Computed values

r2SCAN predicts that Ti12O23(O2) (Cm) has a volume per atom of 11.6 Å³/atom.

r2SCAN predicts that Lu$_{2}$Hf$_{3}$ (P2/m, monoclinic) has a volume per atom of 24.8 Å³/atom.